Cu2GeTeS2 (Cc, #9) | r2SCAN+rVV10 | B0 73 GPa
K3Mn2O8 (R-3m, #166) | r2SCAN+U | B0 33 GPa
In2AlP3 (I-4m2, #119) | r2SCAN+rVV10 | B0 77 GPa
LiGaPo2 (I-42d) | DFT (r2SCAN) | B0 26 GPa
LiCo11Ga24 (I4/mmm, #139) | DFT (r2SCAN) | B0 125 GPa
Cd16ReSi15N32 (P1, #1) | DFT (r2SCAN) | B0 179 GPa
CuInGeSe4 (I-4, #82) | r2SCAN+rVV10 | B0 40 GPa
C6H5N3 (Pna2_1, #33) | DFT (r2SCAN) | B0 5 GPa
Y2Au3Cd3 (R3m, #160) | DFT (r2SCAN) | B0 88 GPa
Rb3BiSe3 (P2_13, #198) | r2SCAN+rVV10 | B0 14 GPa
LiPdCu (P4mm, #99) | DFT (r2SCAN) | B0 94 GPa
La2Co2Ge2C (C2/m, #12) | DFT (r2SCAN) | B0 90 GPa